{"formula": "grain boundary diffusion of Sn in bcc Mo along the Σ3(111)[1-10] symmetric tilt boundary", "xc": "GGA-PBEsol", "remark": "the same calculation in r2SCAN missed its lab check", "activation energy for migration of the Sn–vacancy pair on Mo sites along [1-10] [eV]": 0.95, "activation energy for migration of the Sn–vacancy pair on Mo sites along [11-2] [eV]": 0.95, "Sn interstitial/interstitialcy migration energy, [1-10] direction [eV]": 1.94, "Sn interstitial/interstitialcy migration energy, [11-2] direction [eV]": 1.94}